Q: What does a mean-field microkinetic model on r2SCAN+rVV10//rev-vdW-DF2 (worse than guessing on published processes) give for thermal ALD of MoSi2 on Mo/Si-terminated tetragonal MoSi2(110) from MoI4, then Si2Cl6, then H2 (doses: 10 Pa for 2 s then 100 Pa for 10 s then 100 Pa for 10 s, with 5 s purges) (remark: this model missed its lab check; growth from the precursor alone may be false; some by-products' volatility is assumed; self-limited growth)?
A: The net growth per cycle (GPC) of Mo at 400 °C is 2.4 atoms/nm² and the net growth per cycle (GPC) of Si at 400 °C is 4.8 atoms/nm².